{"compound": "α-cristobalite SiO₂(101) with an F coverage of 4.9 nm⁻²", "system": "ligand transfer F* + Si(CH3)3(OCH3) → OCH3* + SiF(CH3)3, which hands OCH3 to a top Si atom (originally bonded to 3 O and 1 F), 1.63 nm² surface cell", "method": "r²SCAN+rVV10", "Bader charge of the reacting F atom at the transition state [e]": -0.89, "Bader charge of the reacting O atom at the transition state [e]": -1.43}